Q: What does r2SCAN meta-GGA give for yttrium dissolved at low concentration in Sc3Hf5N8 [R-3m]?
A: The ΔH_sol(Y) is -1.98 eV, the Y solution enthalpy at saturation is 0.35 eV and the change in crystal volume on incorporating a single yttrium impurity is 5.6 Å³.

Task: estimate the r2SCAN meta-GGA result for yttrium dissolved at low concentration in Hf3Zr2N4 [C2/m].
Answer: ΔH_sol(Y) -0.02 eV, Y solution enthalpy at saturation 0.21 eV and change in crystal volume on incorporating a single yttrium impurity 5.4 Å³

Q: What does r2SCAN meta-GGA give for a dilute Y solute in Ti4BN2 [Cmcm]?
A: The ΔH_sol(Y) is 1.18 eV, the Y solution enthalpy at saturation is 1.47 eV and the change in crystal volume on incorporating a single yttrium impurity is 10.3 Å³.

Task: estimate the r2SCAN meta-GGA result for yttrium dissolved at low concentration in Ta5N6 [P63/mcm].
Answer: ΔH_sol(Y) -3.04 eV, Y solution enthalpy at saturation 0.46 eV and change in crystal volume on incorporating a single yttrium impurity 6.3 Å³